With r2SCAN+rVV10, we obtain for orthorhombic CoGe2 (110)/α-Pt2Si (112) a work of separation of 2.80 J/m², a shortest distance across of 2.16 Å and a contact potential of -0.79 eV.
Calculations on tetragonal AlInAs2 (100) [zincblende (110)]/α-CdP2 (100) with r2SCAN+rVV10 yield a work of separation of 0.51 J/m², a shortest distance across of 2.42 Å and an interface dipole of 0.42 eV.
Calculations on Au (111)/ZrN (110) (rock salt structure) with r2SCAN+rVV10 yield a work of separation of 2.88 J/m², a work of adhesion (at most twice the metal's surface energy) of 2.45 J/m², a contact angle of 0 degrees and a spacing of 2.30 Å.
Calculations on TiN (001)/ZrSi (210) (FeB structure) with r2SCAN+rVV10 yield a work of separation of 1.76 J/m², a work of adhesion (at most twice the metal's surface energy) of 1.76 J/m², a contact angle of 91 degrees and a spacing of 2.26 Å.
With r2SCAN+rVV10, we obtain for Be (0001)/B-terminated TaB2 (0001) (aluminium diboride structure) a work of separation of 2.66 J/m², a work of adhesion (at most twice the metal's surface energy) of 2.66 J/m², a contact angle of 71 degrees and a spacing of 1.67 Å.
With r2SCAN+rVV10, we obtain for Td-TaIrTe4 (001)/cubic ZrC (100) a work of separation of 0.64 J/m², a shortest distance across of 2.99 Å and a contact potential of 0.33 eV.
With r2SCAN+rVV10, we obtain for Fm-3m LaBi(100) on Cmcm CaAg(010) a work of separation of 0.92 J/m², a shortest distance across of 3.07 Å and a contact potential of 1.00 eV.
Calculations on Pd (001)/SrMoO3 (110) (cubic perovskite structure) with r2SCAN+rVV10 yield a work of separation of 2.10 J/m², a work of adhesion (at most twice the metal's surface energy) of 2.10 J/m², a contact angle of 90 degrees and a spacing of 1.64 Å.